First-principles data

According to PBE, Mo substituting for W in tetragonal WSi2 (I4/mmm) (under -2.4% of biaxial strain in the (001) plane, 1 in 9) has an a of 3.152 angstrom, a unit-cell edge length c of 7.936 angstrom, an avg. dopant–NN distance (10 neighbors) of 2.598 angstrom and a per-atom volume change ΔV/V<sub>0</sub> of -0.016 %.
According to PBE, a (0001) surface slab of Co (roughly 14 angstroms thick) has an a of 2.496 angstrom, a mean nearest-neighbor separation of 2.444 angstrom and a thickness between the outermost atoms of 12.01 angstrom.
According to PET-MAD-S 1.6 (machine-learned potential), In<sub>2</sub>GaAl<sub>2</sub>As<sub>5</sub> (Cm, no. 8) has a V/N of 24.9 Å3/atom.
According to PBE, Hf<sub>3</sub>Ti (Imm2, no. 44) has a calculated density of 11.40 g cm⁻³, a mean nearest-neighbor separation of 3.050 angstrom, an a of 3.150 angstrom, a lattice constant b of 9.914 angstrom, a unit-cell edge length c of 5.441 angstrom and an average nearest-neighbor distance around Hf (CN = 12) of 3.112 angstrom.
At the PBEsol level, the (110) surface of Fe2PtPd (Pmmm) (6.5 Å film) shows a mean density of states in a window of roughly ±0.2 eV centred on E<sub>F</sub> of 0.853 states/eV per atom, a spin polarization near the Fermi level of -66.70 % and a maximum local spin moment of 3.058 μ_B.
According to PBEsol, Ta<sub>2</sub>GeSi<sub>3</sub> (Amm2, no. 38) has an a of 4.645 angstrom, a lattice constant b of 4.646 angstrom, a unit-cell edge length c of 8.221 angstrom, a calculated density of 9.711 g cm⁻³, a mean nearest-neighbor separation of 2.686 angstrom and a minimum atomic pair distance r<sub>min</sub> of 2.681 angstrom.
At the PBE level, a Cu<sub>5</sub>Al(100) slab (C2/m, no. 12) (19.0 Å slab) shows an electron work function of 4.85 eV.
According to r2SCAN, a (101)-oriented surface of khatyrkite (Al<sub>2</sub>Cu) (7.5 Å slab) has a mean nearest-neighbor separation of 2.480 angstrom, a film thickness (nucleus to nucleus) of 6.201 angstrom and a minimum atomic pair distance r<sub>min</sub> of 2.421 angstrom.
According to r2SCAN+D3(BJ), HfTiSe2Te2 (Pm) has an E<sub>f</sub> of -1.16 eV per atom.
At the PBEsol level, a (001) surface slab of RuCoSi<sub>2</sub> (around 9 angstroms thick, outermost ruthenium swapped out for platinum) shows an electron work function of 4.87 eV.
At the optB88-vdW level, a ZnSb<sub>2</sub>(001) slab (Pa-3, no. 205) (16.4 Å slab) (remark: doubtful: it includes the strain energy of another functional's geometry) shows a surface energy σ of 0.34 J m⁻².
According to LDA, In<sub>2</sub>BrI (Amm2, no. 38) has an electron effective mass m* of 0.18 mₑ.
According to optB86b-vdW, a 2D form of α-SnO (P4/nmm, no. 129) (layer number N = 1) (remark: doubtful: it includes the strain energy of another functional's geometry) has an E<sub>f</sub> of -1.36 eV per atom.
At the WC level, a neutral oxygen vacancy (site 4 of 6) in Hf<sub>2</sub>ZrMoO<sub>8</sub> (Amm2, no. 38) (supercell of 24 atoms) shows a total spin magnetic moment of the cell of 5.997 μ_B and a maximum local spin moment of 2.388 μ_B.
At the PET-OMat-S (machine-learned potential) level, a neutral Pt vacancy (site 2 of 3) in PdPtGe (P1) (27-atom cell, from the pure elements) shows a formation energy E<sub>f</sub> of 0.52 eV.
According to rev-vdW-DF2, a neutral fluorine interstitial in Hf<sub>2</sub>S<sub>2</sub>SeTe (Pm, no. 6) (24-atom simulation cell, with respect to the elemental phases) has a formation energy E<sub>f</sub> of -2.44 eV.
At the PBEsol level, a neutral lithium interstitial in GeSi<sub>2</sub> (Cm, no. 8) (Ge-rich case, periodic cell with 36 atoms) (remark: doubtful) shows a formation energy E<sub>f</sub> of 0.04 eV.
At the PBEsol level, Ru<sub>4</sub>GeSi (Pmn2<sub>1</sub>, no. 31) shows a V/N of 13.2 Å3/atom.
According to LDA, the (010) surface of AlBNAs (Cm) (5.3 Å film) (remark: doubtful: it includes the strain energy of another functional's geometry) has a surface energy σ of 0.74 J m⁻².
At the MEAM (force field) level, MnFe<sub>2</sub>Co<sub>2</sub> (C2/m, no. 12) (remark: doubtful: it relaxed to a cell whose proportions differ from the given one's by over 8%) shows a bulk modulus B<sub>0</sub> of 190 GPa.
According to PBEsol, aluminum-site germanium (site 1 of 4) in Al<sub>7</sub>PAs<sub>6</sub> (Cm, no. 8) (1 out of 14) (remark: doubtful: it includes the strain energy of another functional's geometry) has a substitution energy of 1.64 eV.
At the PBEsol level, a neutral B-on-P antisite in B2NP (R3m) (52-atom cell, from the pure elements) shows a formation energy E<sub>f</sub> of 0.51 eV.
At the PBEsol level, PdPb<sub>2</sub> (I4/mcm, no. 140) shows a mean density of states in a window of roughly ±0.2 eV centred on E<sub>F</sub> of 0.518 states/eV per atom.
At the PET-OMat-S (machine-learned potential) level, aluminum-site tin in CoAgAl<sub>2</sub> (P4/mmm, no. 123) (1 out of 16) shows a substitution energy of 1.32 eV.